DFT results

Mn2Be4As2Te3 (I-4m2, tetragonal)
functional: HSE06
theoretical least direct gap: 1.03 eV

Li9Ta3N8 (P-3m1, trigonal)
functional: HSE06
theoretical least direct gap: 2.07 eV

ZrOsTe (F-43m, cubic)
functional: HSE06
theoretical least direct gap: 0.98 eV

NaBa2NbO4(O2) (Amm2, orthorhombic)
functional: HSE06
theoretical least direct gap: 2.54 eV